First-principles data

* Hf6TiC5N2 (Cm), neutral C vacancy (site 1 of 5), 42-atom cell, from the pure elements: PBEsol E_form 1.08 eV
* RbGeO₆I (#149), neutral interstitial argon, 27-site supercell: HSE06 calculated max. energy gap near E_F 4.731 eV, calculated HOMO-LUMO gap 4.731 eV
* U2O2Te (I4/mmm), (101) surface, 3.7 Å film: vdW-DF2 (remark: doubtful) work function Φ 2.98 eV
* Sc₆PtP₂Se₃ (#2), neutral platinum-on-phosphorus antisite, 36-atom cell, chemical potentials of the pure elements: r2SCAN E_form 1.46 eV
* Co₂AgCu (#139), gold substituting for copper, 1 in every 9 substituted: vdW-DF-cx DOS within ~0.4 eV of E_F 1.159 states/eV per atom, spin polarization near the Fermi level -74.07 %, total spin magnetic moment of the cell 30.2 μ_B, maximum spin magnetic moment on a single atom 1.686 μ_B
* AgBC₄N₄ (#215), tellurium substituting for boron, 1 in every 4 substituted: RS-DDH calculated HOMO-LUMO gap 3.688 eV, total spin magnetic moment of the cell 1 μ_B, maximum spin magnetic moment on a single atom 0.221 μ_B
* IrCu, (100) film, about 11 Å thick ({111} on the underlying cubic axes), with Pt for the outermost Cu: PBEsol calculated energy gap 0.00 eV
* RbKCdO₂(110) slab (#107), film thickness 11.3 Å: WC calculated direct gap E_g,dir 1.704 eV
* NaCdVO₄ (#63), sulfur substituting for oxygen (2-fold site), 1 in every 16 substituted: r2SCAN substitutional energy 2.43 eV
* ZrTa2 (Fd-3m), neutral Zr vacancy, 24-atom cell: r2SCAN avg. 1NN radial relaxation around the defect (+ outward, − inward) 0.109 Å, maximum host-atom displacement 0.148 Å
* Sr₄Sn₂Bi₅ (#2), neutral bismuth vacancy (site 3 of 3), 33-site supercell: HSE06 DOS within ~0.4 eV of E_F 0.359 states/eV per atom
* TaW2S6 (Cm), sheet, 2 layers: HSE06+D3(BJ) work function Φ 5.95 eV